{"formula": "Mo(NH2)(HF)F3* dissociation to Mo(NH2)F3* + HF* on β-Mo2N(001) (Mo/N termination)", "xc": "harmonic transition-state theory on rev-vdW-DF2", "remark": "this method missed its lab check on barriers", "log10 k_fwd (s⁻¹) at 200 °C": 11.3, "log10 k_fwd (s⁻¹) at 300 °C": 11.6, "log10 k_fwd (s⁻¹) at 400 °C": 11.7}
{"formula": "IrF5 + AlH3F → IrHF5 + AlH2F reaction with all species adsorbed on Al/Ir-terminated IrAl(110)", "xc": "harmonic transition-state theory on RPBE//rev-vdW-DF2", "remark": "only an estimate, as no saddle converged", "log10 of the forward rate constant in site⁻¹ s⁻¹ at 200 °C and unit coverages": 0.2, "log10 of the forward rate constant in site⁻¹ s⁻¹ at 300 °C and unit coverages": 2.4, "log10 of the forward rate constant in site⁻¹ s⁻¹ at 400 °C and unit coverages": 3.9}
{"formula": "decomposition of adsorbed Ti(CH3CH(CH2)CH3)Br3 to adsorbed Ti(CH3C(CH2)CH3)Br3 and an adsorbed hydrogen atom on the aluminum-terminated (110) surface of Al3Ti", "xc": "harmonic transition-state theory on optB88-vdW//rev-vdW-DF2", "remark": "the same calculation in rev-vdW-DF2 missed its lab check on barriers; further bonds break past the saddle", "log10 k_fwd (s⁻¹) at 200 °C": 6.0, "log10 k_fwd (s⁻¹) at 300 °C": 7.3, "log10 k_fwd (s⁻¹) at 400 °C": 8.2, "log10 of the reverse rate constant in s⁻¹ at 300 °C, per site at unit coverages": 10.3}
{"formula": "loss of one Cl atom from adsorbed SiHCl to the surface, forming SiH* and Cl*, on Si-terminated MoSi2(112) in the tetragonal phase", "xc": "harmonic transition-state theory on r²SCAN+rVV10//rev-vdW-DF2", "remark": "the same calculation in rev-vdW-DF2 missed its lab check on barriers", "log10 k_fwd (s⁻¹) at 200 °C": 8.9, "log10 k_fwd (s⁻¹) at 300 °C": 9.5, "log10 k_fwd (s⁻¹) at 400 °C": 9.9}
{"formula": "CH3NH2(a) → CH3NH(a) + H(a) on the Ru(10-15) facet", "xc": "harmonic transition-state theory on r²SCAN+rVV10//rev-vdW-DF2", "remark": "the same calculation in rev-vdW-DF2 missed its lab check on barriers", "log10 k_fwd (s⁻¹) at 200 °C": 4.8, "log10 k_fwd (s⁻¹) at 300 °C": 6.2, "log10 k_fwd (s⁻¹) at 400 °C": 7.2, "log10 of the reverse rate constant in s⁻¹ at 300 °C, per site at unit coverages": 0.3, "log10 of the probability of reaction per surface impingement from the gas at 300 °C": 0.0}
{"formula": "the reaction Mo(PhEt)2* → Mo(cyclo[C(CHCH3)CHCHCHCHCH])(PhEt)* + H* on Mo(110) precovered with 9.1 NH per nm²", "case": "1.75 nm² cell, PhEt: ethylbenzene", "xc": "harmonic transition-state theory on rev-vdW-DF2", "remark": "this method missed its lab check on clean surfaces' barriers; the program warned about an electronic state; the layer rearranges into a higher form than its reference, and a lower one may exist; may be too fast, as any rise to the separated fragments isn't counted", "log10 k_fwd (s⁻¹) at 200 °C": 9.6, "log10 k_fwd (s⁻¹) at 300 °C": 10.0, "log10 k_fwd (s⁻¹) at 400 °C": 10.4}
{"formula": "BHCl(a) → BCl(a) + H(a) on the Co(0001) facet", "xc": "harmonic transition-state theory on rev-vdW-DF2", "remark": "this method missed its lab check on barriers", "log10 k_fwd (s⁻¹) at 200 °C": 13.0, "log10 k_fwd (s⁻¹) at 300 °C": 13.1, "log10 k_fwd (s⁻¹) at 400 °C": 13.1, "log10 of the reverse rate constant in s⁻¹ at 300 °C, per site at unit coverages": 10.9}
{"formula": "splitting of Nb(CH3)Cl2* into NbCl2* and CH3* on the NbSi2(10-12) surface with silicon as the outermost layer", "xc": "harmonic transition-state theory on RPBE//rev-vdW-DF2", "remark": "the surface itself rearranges", "log10 k_fwd (s⁻¹) at 200 °C": 7.5, "log10 k_fwd (s⁻¹) at 300 °C": 8.5, "log10 k_fwd (s⁻¹) at 400 °C": 9.2, "log10 of the reverse rate constant in s⁻¹ at 300 °C, per site at unit coverages": 8.3}
{"formula": "dissociation of adsorbed O2 into 2 O adatoms on Ir(111) at an acetylacetonate coverage of 1.9 nm⁻²", "case": "1.61 nm² cell, acac: acetylacetonate", "xc": "harmonic transition-state theory on rev-vdW-DF2", "remark": "this method missed its lab check on clean surfaces' barriers; an adsorbed state may be short-lived; the barrier may be too high, as the path starts above the reactants' lowest state", "log10 k_fwd (s⁻¹) at 200 °C": 9.8, "log10 k_fwd (s⁻¹) at 300 °C": 10.4, "log10 k_fwd (s⁻¹) at 400 °C": 10.8}
{"formula": "the reaction CH3CH* + O* → CH2CH* + OH* on Ni(111)", "xc": "harmonic transition-state theory on optB88-vdW//rev-vdW-DF2", "remark": "the same calculation in rev-vdW-DF2 missed its lab check on barriers", "log10 of the forward rate constant in site⁻¹ s⁻¹ at 200 °C and unit coverages": 0.3, "log10 of the forward rate constant in site⁻¹ s⁻¹ at 300 °C and unit coverages": 2.5, "log10 of the forward rate constant in site⁻¹ s⁻¹ at 400 °C and unit coverages": 4.0, "log10 of the reverse rate constant in s⁻¹ at 300 °C, per site at unit coverages": 4.1}
{"formula": "the reaction RuCl3* → RuCl2* + Cl* on Ru/Si-terminated CsCl-type RuSi(110)", "xc": "harmonic transition-state theory on RPBE//rev-vdW-DF2", "remark": "the saddle has no imaginary mode on a rigid slab", "log10 k_fwd (s⁻¹) at 200 °C": 7.8, "log10 k_fwd (s⁻¹) at 300 °C": 8.7, "log10 k_fwd (s⁻¹) at 400 °C": 9.4, "log10 of the reverse rate constant in s⁻¹ at 300 °C, per site at unit coverages": 7.4}
{"formula": "reaction Al(Cp)* → Al* + (Cp)* on Al-terminated θ-CuAl2(001) precovered with 10.9 Al per nm²", "case": "slab area 1.46 × 10⁻¹⁴ cm² per cell", "xc": "harmonic transition-state theory on r²SCAN+rVV10//rev-vdW-DF2", "remark": "the same calculation in rev-vdW-DF2 missed its lab check on clean surfaces' barriers; the surface itself rearranges", "log10 k_fwd (s⁻¹) at 200 °C": 4.2, "log10 k_fwd (s⁻¹) at 300 °C": 5.6, "log10 k_fwd (s⁻¹) at 400 °C": 6.5}
{"formula": "Al–ligand bond scission in Al(N(CH3)2)3* giving Al(N(CH3)2)2* + N(CH3)2* on the Al/Co termination of CoAl(110)", "xc": "harmonic transition-state theory on rev-vdW-DF2", "remark": "this method missed its lab check on barriers; the program warned about an electronic state; the barrier may be far too high, as the path may not begin at the reactant's lowest pose", "log10 k_fwd (s⁻¹) at 200 °C": 7.0, "log10 k_fwd (s⁻¹) at 300 °C": 7.8, "log10 k_fwd (s⁻¹) at 400 °C": 8.5, "log10 of the reverse rate constant in s⁻¹ at 300 °C, per site at unit coverages": 7.2, "log10 of the probability of reaction per surface impingement from the gas at 300 °C": 0.0}
{"formula": "CHCHCHCC* dissociation to CHCHCH* and C2* on Si-precovered, Si-terminated CoSi2(111) (16.1 added atoms/nm²)", "case": "slab area 1.12 × 10⁻¹⁴ cm² per cell", "xc": "harmonic transition-state theory on optB88-vdW//rev-vdW-DF2", "remark": "the same calculation in rev-vdW-DF2 missed its lab check on clean surfaces' barriers; the surface itself rearranges", "log10 k_fwd (s⁻¹) at 200 °C": -2.8, "log10 k_fwd (s⁻¹) at 300 °C": 0.0, "log10 k_fwd (s⁻¹) at 400 °C": 2.0}
{"formula": "reaction Ti(CH3CH(CH3)O)3(NH)* → Ti(CH3CH(CH3)OH)(CH3CH(CH3)O)2N* on N/Ti-terminated TiN(100)", "xc": "harmonic transition-state theory on RPBE//rev-vdW-DF2", "remark": "no saddle, and the path may rise further", "log10 k_fwd (s⁻¹) at 200 °C": -2.8, "log10 k_fwd (s⁻¹) at 300 °C": -0.2, "log10 k_fwd (s⁻¹) at 400 °C": 1.6, "log10(k_rev/s⁻¹) at 300 °C": 10.7}
{"formula": "the reaction CCHCHCHC* → CHCHCHC* + C* on Si-terminated C49-TiSi2(021) (axes a < c < b)", "xc": "harmonic transition-state theory on r²SCAN+rVV10//rev-vdW-DF2", "remark": "the same calculation in rev-vdW-DF2 missed its lab check on barriers", "log10 k_fwd (s⁻¹) at 200 °C": 1.2, "log10 k_fwd (s⁻¹) at 300 °C": 3.3, "log10 k_fwd (s⁻¹) at 400 °C": 4.7, "log10 of the reverse rate constant in s⁻¹ at 300 °C, per site at unit coverages": 1.4}